At the DD-r2SCANH level, F substituting for O (site 1 of 4) in K2PbO2 (P-1) (1 in 16) shows a computed electronic gap between occupied and empty levels of 2.274 eV and a total spin magnetic moment of the cell of 1 μ_B.
According to HSE06, a (100)-oriented surface of tetragonal Cs2SnCl2At2 (I4/mmm, No. 139) (thickness t = 8.3 Å) has a computed direct band gap of 2.484 eV.
At the sX-LDA level, a freestanding sheet of Hf2TiS5Se shows a valence band maximum below the vacuum level of 6.6 eV.
At the DD-RSH-CAM level, monoclinic SrAlNbO5 (C2/c, No. 15) shows a computed max. energy gap near EF of 6.244 eV and a computed electronic gap between occupied and empty levels of 6.244 eV.
According to r²SCAN, a substitutional As impurity at the O site (As(O)) in a sheet of OsTlOCl4 (1/4 substitution) has a cell length a of 3.928 Å, a lattice parameter b of 7.235 Å, a thickness t measured between outermost atomic centres of 3.296 Å, an average of the 2 shortest interatomic distances from the doping site of 2.241 Å and a per-atom area change ΔA/A0 of 5.053 %.
At the WC level, a (100)-oriented surface of monoclinic Ag4ZnIn2 (C2/m, No. 12) (thickness t = 11.9 Å) (remark: doubtful) shows a density of states N(E) averaged over approximately EF ± 0.2 eV of 0.422 states/eV per atom.
At the optB88-vdW level, the (100) surface of CuGaAl (P4/nmm) (10.2 Å film) (remark: doubtful) shows a density of states N(E) averaged over approximately EF ± 0.2 eV of 0.281 states/eV per atom.
At the PBEsol level, Mg3Y3Ir2Au (P-62m) shows a second-order elastic constant C33 of 121.2 GPa, a second-order elastic constant C44 of 40.94 GPa, a polycrystalline Poisson's ratio ν (Hill average) of 0.344, a speed of sound (longitudinal, polycrystalline) of 4.059 km s⁻¹, a transverse sound velocity vt of the polycrystalline aggregate of 1.980 km s⁻¹ and a Debye temperature derived from elastic moduli of 241.6 K.
According to r²SCAN, W2MoGe3Si3 (I4mm) has a computed Eg of 0.0 eV.
According to r²SCAN, tetragonal Sr2Pd4GeAs3 (P-4m2, No. 115) has a density of states N(E) averaged over approximately EF ± 0.4 eV of 0.492 states/eV per atom.
According to r2SCAN0, monoclinic Ga3AlP2NAs (Pm, No. 6) (remark: doubtful: it includes the strain energy of another functional's geometry) has an alloy formation enthalpy from the Pm parent compounds Ga3AlP3As and Ga3AlN3As of 124.7 meV atom⁻¹.
At the PBEsol level, a freestanding sheet of ZrV2Te6 shows a density of states N(E) averaged over approximately EF ± 0.4 eV of 0.664 states/eV per atom, a spin polarization near the Fermi level of 15.66 % and a highest spin magnetic moment among all atomic sites of 0.930 μ_B.
At the PBEsol+DMFT level, a (100)-oriented slab of PdAgF4 (thickness ≈ 11 Å, indexed as {110} in the underlying tetragonal cell) shows a largest long-lived d-shell local moment in the paramagnetic state of 1.598 μ_B and a largest instantaneous d-shell magnetic moment of 1.725 μ_B.
At the PBEsol+D3 level, a substitutional Sn impurity at the Al site (Sn(Al)) (7-fold site) in orthorhombic SrCu2Al3 (Cmcm, No. 63) (1/12 substitution) (remark: doubtful: it includes the strain energy of another functional's geometry) shows an energy of substitution of 0.0 eV.
According to PBEsol, a (010)-oriented surface of triclinic Ti2Ta4Nb (P-1, No. 2) (thickness t = 6.1 Å) has a specific surface energy of 2.6 J/m2.
At the WC level, a neutral vacancy on the Ni sublattice (V(Ni)) in hexagonal SrNi2Al9 (P6/mmm, No. 191) (24-atom cell, μi = μi(pure element)) (remark: doubtful: it includes the strain energy of another functional's geometry) shows a defect formation enthalpy ΔHf of 1.9 eV.
According to r²SCAN, a (11-20)-oriented surface of hexagonal LiYbPb (P-6m2, No. 187) (thickness t = 4.8 Å) has a computed Eg of 0.0 eV.
At the r2SCAN+rVV10 level, a neutral vacancy on the K sublattice (V(K)) (5-fold site) in monoclinic K4ThO4 (C2/m, No. 12) (calculated in a cell of 27 atoms) shows a total spin magnetic moment of the cell of 1 μ_B and a highest spin magnetic moment among all atomic sites of 0.179 μ_B.
According to PBEsol, a substitutional Zn impurity at the Ni site (Zn(Ni)) (site 1 of 5) in tetragonal NbCrNi14 (P4/mmm, No. 123) (1/28 substitution) has a density of states N(E) averaged over approximately EF ± 0.4 eV of 1.379 states/eV per atom, a spin polarization near the Fermi level of -9.43 % and a highest spin magnetic moment among all atomic sites of 1.021 μ_B.
According to r²SCAN, rhombohedral La2Rh (R-3m, No. 166) has an E_form of -0.6 eV per atom.
According to r²SCAN, the (11-20) surface of CoPd3Ni3 (R3m) (3.9 Å film) has a magnetization M of 0.9 μB/atom.
According to HSE03, monoclinic Hf6ZrCN6 (Cm, No. 8) has a density of states N(E) averaged over approximately EF ± 0.4 eV of 0.243 states/eV per atom.
According to r²SCAN, a substitutional Zr impurity at the Sc site (Zr(Sc)) in tetragonal ScIrSn (P4/nmm, No. 129) (1/8 substitution) has a cell length a of 4.245 Å, a unit cell dimension c of 6.676 Å, an average of the 9 shortest interatomic distances from the doping site of 2.932 Å and a ΔV_atom/V_atom of -0.210 %.
At the LAK level, a neutral native Pd interstitial (Pd(i)) in orthorhombic Rb2PdF3Cl (Amm2, No. 38) (28-atom cell, μi = μi(pure element)) (remark: doubtful: it includes the strain energy of another functional's geometry) shows a defect formation enthalpy ΔHf of 1.4 eV.
At the r²SCAN level, Al substituting for Ga (site 3 of 4) in In4Ga4P3As5 (P3m1) (1 in 12) shows a computed max. energy gap near EF of 0.278 eV and a computed electronic gap between occupied and empty levels of 0.278 eV.
According to r²SCAN, the (110) surface of SiN2 (Pa-3) (9.4 Å film) has a specific surface energy of 4.7 J/m2.
At the r2SCAN+D3(BJ) level, a freestanding sheet of hexagonal W2N3 (P63/mmc, No. 194) (1 ML) shows an E_form of -0.2 eV per atom.
According to PBEsol, Cu3Al4 (R3m) has a second-order elastic constant C33 of 184.0 GPa, a second-order elastic constant C44 of 48.19 GPa, a polycrystalline Poisson's ratio ν (Hill average) of 0.330, a speed of sound (longitudinal, polycrystalline) of 5.711 km s⁻¹, a transverse sound velocity vt of the polycrystalline aggregate of 2.879 km s⁻¹ and a Debye temperature derived from elastic moduli of 400.6 K.
At the HSE06 level, a (010)-oriented surface of monoclinic NbPtGe (P21/m, No. 11) (thickness t = 3.9 Å) shows a work function φ of 4.5 eV.
At the LDA level, a substitutional Y impurity at the Ti site (Y(Ti)) in tetragonal Ti2Ag (I4/mmm, No. 139) (1/18 substitution) shows a density of states N(E) averaged over approximately EF ± 0.4 eV of 0.811 states/eV per atom.
According to r2SCAN+D3(BJ), a neutral vacancy on the Zr sublattice (V(Zr)) (site 2 of 2) in a sheet of Zr3TaSe8 (calculated in a cell of 36 atoms) has a work function φ of 5.9 eV.
According to PBEsol, orthorhombic MgTi4N5 (Immm, No. 71) has an incompressibility of 269 GPa.